Simulation summary

When an Al atom (in AlCl2; bonded to 2 Cl, and to 2 N of the surface) of the adsorbed product of the step N-H* + AlCl3 → N-AlCl2* + HCl on AlN(10-10), with one NH2 on each top Al and one H on each top N (coverage 1.08 per nm²) is calculated with r²SCAN+rVV10 (remark: the product may have lower forms), the bond length Al-Cl is 2.16 Å, the shortest bond length Al-N (to the surface) is 1.88 Å, the longest bond length Al-N (to the surface) is 1.90 Å and the height above the adsorbate-free surface's top heavy atom is 0.1 Å.